Simulation summary

At the r2SCAN level, Ag replacing Co in GaCo2Fe (#225) (substitution level 1/16) shows a unit-cell parameter a of 5.723 Å, an average distance from the dopant site to its 8 nearest neighbors of 2.579 Å and a volume change per atom of 2.773 %.
At the PET-OMat-S (machine-learned potential) level, Al4Co4Rh2Ru2Ti3Ta (#42) shows an atomic volume of 13.5 A^3/atom.
According to HSE06, a (0 1 0)-oriented surface of Li3Cs2I5 (#12) (4.7 Å thick film) has a theoretical lowest direct band-gap energy E_dir of 5.073 eV.
According to GAM, a (1 1 0)-oriented surface of CoV8 (#139) (6.2 Å thick film) has an E_vac − EF of 4.65 eV.
According to r²SCAN+D3(BJ)-ATM, Si replacing In (site 3 of 3) in In2Pt3 (#194) (substitution level 1/16) (remark: doubtful: it includes the strain energy of another functional's geometry) has a substitution energy of 0.23 eV.
At the r2SCAN level, HfZr4Ag (P4/mmm) shows a N(E) within ~0.2 eV of EF of 1.058 states/eV per atom.
At the BEEF-vdW level, Ga replacing In in InCu3Sr2Ge4 (#115) (substitution level 1/4) shows a N(E) within ~0.4 eV of EF of 0.329 states/eV per atom.
According to PET-OMat-S (machine-learned potential), Zr6MnPb2 (P-62m) has an elastic tensor component C44 of 62.24 GPa, a maximum zone-centre phonon frequency ω_max of the modelled cell of 211.8 cm⁻¹ and a Poisson's ratio (Voigt–Reuss–Hill average) of 0.287.
At the PBEsol level, Al3Ga2BSb4As2 (#8) shows a formation energy per atom of -0.03 eV/atom.
According to r2SCAN, Ga replacing Ge (site 4 of 6) in Ge3Si (#11) (substitution level 1/24) has a theoretical largest spacing between adjacent energy levels near the Fermi level of 0.302 eV and a theoretical E_LUMO − E_HOMO of 0.000 eV.
At the PBEsol level, NiPt5Ge3 (#38) shows a N(E) within ~0.2 eV of EF of 0.278 states/eV per atom, a GH of 44.61 GPa, a Young's modulus (Voigt–Reuss–Hill average) of 124.6 GPa, a Poisson's ratio (Voigt–Reuss–Hill average) of 0.396, a longitudinal sound speed in the polycrystalline material of 4.058 km s⁻¹ and a speed of sound (shear waves, polycrystal) of 1.683 km s⁻¹.
At the PBEsol+DMFT level, Mg replacing Co (12-fold site) in Co4N (tetracobalt nitride) (#221) (Mg doping level: 3.12%) shows a long-time d-shell moment in the paramagnet (maximum over sites) of 1.747 μB and a maximum short-time (τ = 0) d-shell moment of 1.920 μB.
At the PBEsol level, PdPtTeSe3 (#7) shows a theoretical bandgap of 0.00 eV.
At the PBEsol level, a neutral Co vacancy in Co2Np (#227) (periodic cell with 24 atoms) (remark: doubtful) shows a N(E) within ~0.4 eV of EF of 2.083 states/eV per atom, a net spin magnetic moment per cell of 13.74 μB and a max. atomic spin moment ms of 2.176 μB.
According to GW (G0W0 from HSE06), AlInY2N4 (#6) has a theoretical largest spacing between adjacent energy levels near the Fermi level of 2.018 eV and a theoretical E_LUMO − E_HOMO of 2.018 eV.
At the PET-MAD-S 1.6 (machine-learned potential) level, BaIr4In6 (I-42m) shows a formation energy per atom of -0.35 eV/atom.
At the PBEsol level, CrMn4Ta (#38) shows a net magnetization of 0.46 Bohr magnetons per atom.
According to PBEsol, a neutral interstitial B atom in U3Si2C2 (#139) (35-atom supercell, referenced to the pure elements) has a formation energy E_f of 1.03 eV.
At the PBEsol level, a (11-20)-oriented surface of Zn2Cd3SSe4 (#160) (6.2 Å thick film) shows a specific surface energy of 0.38 J/m^2.
At the PBEsol level, Er replacing Y (6-fold site) in CuY3O6 (#2) (substitution level 1/9) (remark: doubtful: the result may have an error that comes from the set-up or the analysis) shows a theoretical largest spacing between adjacent energy levels near the Fermi level of 0.444 eV.
According to r2SCAN, SnPd4Sc2Mg (#166) has a formation energy per atom of -0.88 eV/atom.
At the r2SCAN level, ZnCoFeTi3 (#139) (remark: doubtful) shows a formation energy per atom of -0.30 eV/atom.
At the r2SCAN level, a (0 1 0)-oriented surface of V2NiS4 (#12) (6.3 Å thick film) shows a theoretical bandgap of 0.00 eV.
According to MS-B86bl, the (001) surface of HfIn2 (I41/amd) (6.7 Å film) has an E_vac − EF of 3.93 eV.